Simulation summary

cubic indium oxide, substitutional Mn on the In site, charge 0, spin 2, on the In site with 6 O at a mean 2.19 Å, about C2 symmetry, nucleus: In with 6 O at 2.10 to 2.23 Å, 3.87 Å from the atom with the most spin, mean of 2 alike / PBEsol on HSE06 geometries (remark: the sign means little, as η is near 1) / quadrupole coupling eQVzz/h of ¹¹⁵In 125 MHz